Calculated properties

Calculations on an ordered monolayer of the thiol C2H6S (R-SH → RS* + ½ H2, R = ethyl) on bare Pt(111) with rev-vdW-DF2 (remark: this kind of calculation missed its lab check) yield a grafting density giving the lowest per-molecule energy (of 3.75, 4.28 and 5) of 3.75 molecules/nm². Calculations on the gas-phase dissociative electron attachment e⁻ + Te(NHMe)(NEtMe) → Te(NEtMe)⁻ + NHMe with CCSD(T)//ωB97X-D3(BJ) (remark: not checked against measurements) yield a thermodynamic threshold (T = 0 K) of 0.35 eV.